Simulation summary

At the r2SCAN+rVV10 level, the reaction Si-CH3 + H2O → Si-OH + CH4 of one molecule with one Si-CH3 bond in methylated silica glass (SiCOH) with three Si atoms for every two methyl groups (simulation cell Si<sub>27</sub>C<sub>18</sub>O<sub>45</sub>H<sub>54</sub>) (at one 1.83 Å bond picked for a low transition state, with the attacked Si bonded to 3 O and 1 C, and the leaving C to 3 H and 1 Si at angles of 111°, 111° and 111° to the bond, in the product) (remark: the glass is a bond-switching model) shows a net charge on the attacked Si by Bader partitioning of 3.27 e and a Bader charge on the O atom of the molecule of -1.46 e.
According to r2SCAN+rVV10, the reaction Si-C + HF → Si-F + H-C of one molecule with one Si-C bond in amorphous SiCN:H with a hydrogen content of 39 at.% (simulation cell Si<sub>36</sub>N<sub>22</sub>C<sub>28</sub>H<sub>54</sub>) (at one 1.89 Å bond picked for a low product, with the attacked Si bonded to 1 H, 1 N and 2 C, and the leaving C to 1 H and 3 Si at angles of 90°, 110° and 146° to the bond, with the molecule beside it, before it reacts) (remark: the glass is a bond-switching model) has a net charge on the attacked Si by Bader partitioning of 2.83 e, a Bader charge of the leaving carbon of -2.12 e, a Bader charge on the F atom of the molecule of -0.79 e and a Bader charge on the transferred H atom of 0.71 e.